{"formula": "YCo2Si2(100) surface", "sg": "I4/mmm", "case": "7.7 Å thick", "xc": "SCAN+rVV10", "E_vac − EF [eV]": 4.35}
{"formula": "Hf4AuGeN2(11-20) surface", "sg": "P-6m2", "case": "4.8 Å thick", "xc": "DFT (LDA)", "E_vac − EF [eV]": 3.30}
{"formula": "YScPd2", "case": "slab cut parallel to the (110) plane, roughly 7 Å in thickness, outermost Pd sites occupied by Cu", "xc": "DFT (r2SCAN)", "E_vac − EF [eV]": 3.22}
{"formula": "Cr2Al3(001) surface", "sg": "P4_132", "case": "6.5 Å thick", "xc": "DFT (r2SCAN)", "remark": "doubtful", "E_vac − EF [eV]": 4.46}
{"formula": "GaBP2", "sg": "P3m1", "case": "(11-20) surface, 5.2 Å film", "xc": "DFT (LDA)", "E_vac − EF [eV]": 5.43}
{"formula": "La2RhSe(11-20) surface", "sg": "R-3m", "case": "8.2 Å thick", "xc": "DFT (r2SCAN)", "E_vac − EF [eV]": 2.92}
{"formula": "BaSr3Zn2(110) surface", "sg": "P4mm", "case": "8.3 Å thick", "xc": "HISS", "E_vac − EF [eV]": 2.70}
{"formula": "La2Ir", "sg": "P-3m1", "case": "(10-10) surface, 7.3 Å film", "xc": "hybrid DFT (HSE06)", "E_vac − EF [eV]": 2.58}
{"formula": "Ti5C4O(010) surface", "sg": "Immm", "case": "8.5 Å thick", "xc": "DFT-PBEsol", "E_vac − EF [eV]": 3.63}
{"formula": "Sc4FeTe(010) surface", "sg": "C2/c", "case": "12.1 Å thick", "xc": "HISS", "E_vac − EF [eV]": 3.07}
{"formula": "Zr4TaS10", "sg": "C2/m", "case": "2D form, 1 monolayer", "xc": "DFT (r2SCAN)", "E_vac − EF [eV]": 5.35}
{"formula": "Zr3Ti2Ag", "sg": "P4/mmm", "case": "(110) surface, 6.5 Å film", "xc": "hybrid DFT (HSE06)", "E_vac − EF [eV]": 3.80}
{"formula": "La2AsSb", "sg": "P63/mmc", "case": "(11-20) surface, 11.0 Å film", "xc": "WC", "E_vac − EF [eV]": 3.14}
{"formula": "MgPd5Zn2(100) surface", "sg": "I4/mmm", "case": "10.2 Å thick", "xc": "hybrid DFT (HSE06)", "E_vac − EF [eV]": 4.36}
{"formula": "Ag3Cu", "case": "(0001) film, about 9 Å thick", "xc": "PBEsol+D3", "E_vac − EF [eV]": 4.67}
{"formula": "Ti2Se3(10-11) surface", "sg": "R-3c", "case": "10.3 Å thick", "xc": "optPBE-vdW", "E_vac − EF [eV]": 5.14}
{"formula": "Gd2AgZn", "sg": "P4/mmm", "case": "(110) surface, 5.1 Å film", "xc": "r2SCAN+SOC", "E_vac − EF [eV]": 3.33}
{"formula": "GdOs2Si2(100) surface", "sg": "I4/mmm", "case": "4.1 Å thick", "xc": "PBEsol+SOC", "E_vac − EF [eV]": 4.44}
{"formula": "Cu2Sb2Se5", "case": "neutral antimony monovacancy in a sheet, 36-site supercell", "xc": "HISS", "remark": "doubtful", "E_vac − EF [eV]": 6.11}
{"formula": "PdPtGe(10-10) surface", "sg": "P6_3mc", "case": "10.6 Å thick", "xc": "r2SCAN+SOC", "E_vac − EF [eV]": 4.82}
{"formula": "NbGeAs(100) surface", "sg": "P4/nmm", "case": "7.1 Å thick", "xc": "DFT-PBEsol", "E_vac − EF [eV]": 4.47}
{"formula": "CaMgAuIn(110) surface", "sg": "C2/m", "case": "8.2 Å thick", "xc": "hybrid DFT (HSE06)", "E_vac − EF [eV]": 3.76}
{"formula": "CoAlCl6", "case": "substitutional germanium on the cobalt site in a sheet, 1-in-4 replacement", "xc": "r2SCAN+rVV10", "E_vac − EF [eV]": 7.09}
{"formula": "V5W4Ru", "sg": "P4/mmm", "case": "(101) surface, 8.9 Å film", "xc": "hybrid DFT (HSE06)", "E_vac − EF [eV]": 3.81}